First-principles data

Task: estimate the r2SCAN result for an In atom (bonded to 6 O; 2.80 Å from the defect) at interstitial H (charge -1; as H on metal; nearest metals In at 1.8 Å, In at 2.1 Å, In at 2.8 Å, In at 3.1 Å and In at 3.2 Å) in In-Zn-O in the amorphous phase (In:Zn at. ratio 5:1) (remark: not checked against measurements; a learned potential made the glass; usually not the lowest form at this charge; without the cell's charged background, about 0.2 eV higher per unit of positive charge; with the core hole its sign may differ).
Answer: initial-state In 1s binding-energy shift (relative to its element's mean in the defect-free film) -0.44 eV and initial-state In 1s binding-energy shift (relative to the same atom without the defect) -0.11 eV

Q: What does r2SCAN give for an In atom (bonded to 5 O; 2.66 Å from the defect) at interstitial H (charge +1; as a hydroxyl; nearest metals Zn at 2.5 Å, In at 2.6 Å, In at 2.7 Å, In at 3.1 Å and Zn at 3.1 Å) in In-Zn-O in the amorphous phase (In:Zn at. ratio 2:1) (remark: not checked against measurements; a learned potential made the glass; includes a lasting rearrangement of the glass; without the cell's charged background, about 0.2 eV higher per unit of positive charge; with the core hole its sign may differ)?
A: The initial-state In 1s binding-energy shift (relative to its element's mean in the defect-free film) is -0.09 eV and the initial-state In 1s binding-energy shift (relative to the same atom without the defect) is 0.03 eV.

Q: What does r2SCAN give for an In atom (with a share of the trapped electrons; neighbours O at 2.14, 2.22, 2.22 and 2.29 Å; nearest metal In at 3.04 Å; 1.91 Å from the defect) at an O vacancy (charge 0; the missing O was bonded to 4 In; nearest metals In at 1.9 Å, In at 2.0 Å, In at 2.4 Å, In at 2.5 Å and In at 3.6 Å) in amorphous In2O3 (remark: not checked against measurements; a learned potential made the glass; it may ionize in a larger cell; with the core hole its sign may differ)?
A: The initial-state In 1s binding-energy shift (relative to its element's mean in the defect-free film) is 0.44 eV and the initial-state In 1s binding-energy shift (relative to the same atom without the defect) is 0.25 eV.

Task: estimate the r2SCAN result for an In atom (bonded to 5 O; 2.54 Å from the defect) at interstitial H (charge +1; as a hydroxyl; nearest metals In at 2.5 Å, In at 2.7 Å, Ga at 2.7 Å, In at 2.7 Å and In at 2.9 Å) in In-Ga-O in the amorphous phase (In:Ga at. ratio 2:1) (remark: not checked against measurements; a learned potential made the glass; without the cell's charged background, about 0.2 eV higher per unit of positive charge; with the core hole its sign may differ).
Answer: initial-state In 1s binding-energy shift (relative to its element's mean in the defect-free film) -0.03 eV and initial-state In 1s binding-energy shift (relative to the same atom without the defect) 0.40 eV

Q: What does r2SCAN give for an In atom (bonded to 5 O; 3.35 Å from the defect) at interstitial H (charge -1; as H on metal; nearest metals In at 1.9 Å, In at 2.0 Å, Zn at 2.7 Å, Ga at 2.9 Å and In at 3.4 Å) in amorphous In-Ga-Zn oxide (In:Ga:Zn = 3:1:1) (remark: not checked against measurements; a learned potential made the glass; usually not the lowest form at this charge; without the cell's charged background, about 0.2 eV higher per unit of positive charge; with the core hole its sign may differ)?
A: The initial-state In 1s binding-energy shift (relative to its element's mean in the defect-free film) is 0.16 eV and the initial-state In 1s binding-energy shift (relative to the same atom without the defect) is -0.12 eV.